| compound | space group | case | functional | remark | result |
|---|---|---|---|---|---|
| Ti2FeRh5B2 | P4/mbm | neutral missing B atom, 40-atom supercell, referenced to the pure elements | r2SCAN+rVV10 | doubtful: it includes the strain energy of another functional's geometry | E_form 0.74 eV |
| CaPb2Br6 | - | nanosheet | HISS | - | CBM depth below vacuum 3.67 eV |
| AgSn2Bi | P21/m | (010) surface, 13.0 Å film | r²SCAN | doubtful: it includes the strain energy of another functional's geometry | specific surface energy 0.51 J m-2 |
| Zn2Mo3O8 | P6_3mc | Sn substitutional on Zn (4-fold site), on 1 of 4 sublattice sites | r²SCAN | doubtful: this method may have relaxed the cell to another structure than the given one | ΔE_sub 2.56 eV |
| (11-20) Hf2PSe surface | R3m | d_slab = 5.4 Å | r²SCAN | - | electron work function 3.68 eV |
| Zr2Ag2InSn3 | Fmmm | - | r2SCAN+rVV10 | - | electronic density of states near the Fermi level (within about 0.4 eV) 0.424 states/eV per atom; excess enthalpy over a mechanical mixture of P4/mmm ZrAgIn2 and P4/mmm ZrAgSn2 -7.179 meV atom⁻¹ |
| Zr2NbAg | - | (110) thin film, thickness ≈ 7 Å, Cd substituted for the outermost Ag | LDA | - | electronic density of states near the Fermi level (within about 0.2 eV) 1.239 states/eV per atom |
| Mg7BeC16 | Immm | dopants on mutually distant sites | r²SCAN | - | energy change ΔE on forming the pair from isolated defects 1.579 eV |
| Ba5SbP2 | Fmmm | As substitutional on P, on 1 of 8 sublattice sites | r²SCAN | - | electronic density of states near the Fermi level (within about 0.4 eV) 0.520 states/eV per atom |
| Zr6RhSn | Pm-3 | neutral missing Rh atom, 32-atom supercell | HISS | - | electronic density of states near the Fermi level (within about 0.4 eV) 0.818 states/eV per atom |
| Sr2NiH5 | I4mm | neutral Sr interstitial, 32-atom cell | r²SCAN | doubtful: the cells may be in different spin or electronic states, so their differences needn't come from the stated change | electronic density of states near the Fermi level (within about 0.4 eV) 0.170 states/eV per atom |
| InGaAs2 | I-42m | - | MACE-MPA-0 (machine-learned potential) | - | E_form -0.28 eV atom⁻¹ |
| Cd7Se5Te2 | I-4m2 | neutral missing Cd atom (site 4 of 4), 28-atom supercell, referenced to the pure elements | LDA | doubtful: it includes the strain energy of another functional's geometry | E_form 2.49 eV |
| Na3Ba3SbBi2 | P-62m | - | PBEsol | - | a 8.525 Å; c-axis length 5.074 Å; ρ 5.307 g/cc; mean nearest-neighbour (NN) spacing 3.359 Å; avg. distance from Na to its 12 NNs 3.659 Å |
| La2Ir4GeAs3 | P-4m2 | neutral missing La atom, 30-atom supercell, referenced to the pure elements | PET-OMat-S (machine-learned potential) | - | E_form 4.17 eV |
| Mg3Cd4S6Se | Cm | - | DD-r2SCANH | - | calculated largest energy gap near the Fermi level 3.151 eV; calculated energy gap between occupied and unoccupied states 3.151 eV |
| (100) LaPdGa2Si surface | Imm2 | d_slab = 4.2 Å | r2SCAN+SOC | - | specific surface energy 1.22 J m-2 |
| (100) BaGa surface | I4/mmm | d_slab = 3.7 Å | r²SCAN | - | specific surface energy 0.68 J m-2 |
| MgAg2Zn | Fm-3m | (110) surface, 11.3 Å film | HSE06 | - | calculated bandgap 0.00 eV |
| (0001) MgGa2 surface | P6_3/mmc | d_slab = 3.4 Å | HISS | doubtful: it includes the strain energy of another functional's geometry | specific surface energy 1.63 J m-2 |
| SnN2 | Pa-3 | neutral H interstitial, 24-atom cell | r²SCAN | - | displacement d_max of the most displaced host atom 0.392 Å |
| (110) Y4Ag3Zn surface | P4/mmm | d_slab = 5.0 Å | r2SCAN+D3(BJ) | - | electron work function 3.33 eV |
| Mn2SnF6 | P-31m | - | PBEsol | - | maximum local spin moment 4.338 Bohr magnetons |
| Cu2TlInS4 | I-4 | Cd substitutional on In, on 1 of 4 sublattice sites | PET-MAD-S 1.6 (machine-learned potential) | - | ΔE_sub 0.28 eV |